compound & space group & functional & interband part of Im ε(ω) at a photon energy of 3 eV & interband part of Im ε(ω) at a photon energy of 5 eV \\
\hline
lanthanum gold antimonide LaAuSb & P6₃/mmc & r2SCAN+rVV10 & 15 & 8.5 \\